DFT results

MgZn7Se8 (F-43m, #216), Sn dopant on a Se site (Sn_Se), site 16e of an ordered alloy, 4 Zn neighbours, ⟨d⟩ = 2.47 Å | HSE06 hybrid DFT | closest tin–selenium distance, charge state +4 2.73 Å | displacement of Sn from the lattice site in charge state +4 1.76 Å | closest tin–zinc distance, charge state +1 2.77 Å | displacement of Sn from the lattice site in charge state +1 0.01 Å | closest tin–zinc distance, charge state 0 2.53 Å | displacement of Sn from the lattice site in charge state 0 0.08 Å
rhombohedral dibismuth triselenide (R-3m, #166), Sn dopant on a Bi site (Sn_Bi) | r2SCAN+rVV10 | closest tin–selenium distance, charge state +1 2.70 Å | displacement of Sn from the lattice site in charge state +1 0.15 Å